{"formula": "Zr8NO2", "sg": "P-3m1", "case": "(10-10) surface, 11.7 Å film", "xc": "SevenNet-0 (machine-learned potential)", "surface energy per unit area [J m⁻²]": 1.17}
{"formula": "Ti3Nb2Al2", "sg": "R-3m", "case": "(0001) surface, 20.0 Å film", "xc": "HSE06", "remark": "doubtful: it includes the strain energy of another functional's geometry", "surface energy per unit area [J m⁻²]": 2.53}
{"formula": "TiMoC", "sg": "R3m", "case": "(11-20)-oriented surface, slab thickness = 4.5 Å", "xc": "MS-PBEl", "remark": "doubtful: it includes the strain energy of another functional's geometry", "surface energy per unit area [J m⁻²]": 3.11}
{"formula": "PdNi2Au3Sn6", "sg": "P-3m1", "case": "(10-10)-oriented surface, slab thickness = 10.7 Å", "xc": "PET-OMat-S (machine-learned potential)", "surface energy per unit area [J m⁻²]": 0.65}
{"formula": "Ta10W", "sg": "C2/m", "case": "(100)-oriented surface, slab thickness = 5.8 Å", "xc": "PET-MAD-S 1.6 (machine-learned potential)", "surface energy per unit area [J m⁻²]": 3.04}
{"formula": "Na4SnSe4", "sg": "P-421c", "case": "(001) surface, 10.9 Å film", "xc": "HSE06", "remark": "doubtful: it includes the strain energy of another functional's geometry", "surface energy per unit area [J m⁻²]": 0.31}
{"formula": "BaSrZn2Sn2", "sg": "P-3m1", "case": "(11-20) surface, 9.2 Å film", "xc": "optB88-vdW", "remark": "doubtful: it includes the strain energy of another functional's geometry", "surface energy per unit area [J m⁻²]": 0.80}
{"formula": "Tl2Cu2HfS4", "sg": "C2/m", "case": "(010) surface, 5.6 Å film", "xc": "LDA", "remark": "doubtful: it includes the strain energy of another functional's geometry", "surface energy per unit area [J m⁻²]": 0.78}
{"formula": "RhNiP", "sg": "P4/nmm", "case": "(100)-oriented surface, slab thickness = 5.2 Å", "xc": "r2SCAN+rVV10", "surface energy per unit area [J m⁻²]": 2.23}
{"formula": "Na3BiO4", "sg": "P2/c", "case": "(110)-oriented surface, slab thickness = 8.5 Å", "xc": "LDA", "remark": "doubtful: it includes the strain energy of another functional's geometry", "surface energy per unit area [J m⁻²]": 1.35}
{"formula": "MgAg3Ga3", "sg": "R-3", "case": "(0001)-oriented surface, slab thickness = 10.4 Å", "xc": "OFR2", "remark": "doubtful: it includes the strain energy of another functional's geometry", "surface energy per unit area [J m⁻²]": 1.00}
{"formula": "RbKC2", "sg": "Pnma", "case": "(010)-oriented surface, slab thickness = 14.3 Å", "xc": "r2SCAN+D3(BJ)-ATM", "surface energy per unit area [J m⁻²]": 0.35}
{"formula": "Ta4GaB", "sg": "P4/mcc", "case": "(110)-oriented surface, slab thickness = 8.5 Å", "xc": "HSE12", "remark": "doubtful: it includes the strain energy of another functional's geometry", "surface energy per unit area [J m⁻²]": 3.16}
{"formula": "MnFe3PtPd", "sg": "Pmm2", "case": "(110)-oriented surface, slab thickness = 8.5 Å", "xc": "r2SCAN", "surface energy per unit area [J m⁻²]": 1.81}
{"formula": "MgIr2In", "sg": "Fm-3m", "case": "(110)-oriented surface, slab thickness = 11.1 Å", "xc": "HSE06", "remark": "doubtful: it includes the strain energy of another functional's geometry", "surface energy per unit area [J m⁻²]": 1.88}
{"formula": "Au3CuGa2", "sg": "Pmmn", "case": "(010)-oriented surface, slab thickness = 10.7 Å", "xc": "PBEsol", "surface energy per unit area [J m⁻²]": 0.99}